{"formula": "Hg2 S2 Te3 Zn3", "sg": "Imm2, No. 44", "xc": "HISS", "theoretical smallest direct gap [eV]": 1.060}
{"formula": "K2PtCl6-type Rb2TiCl6", "xc": "r2SCAN meta-GGA", "static dielectric constant": 6.9}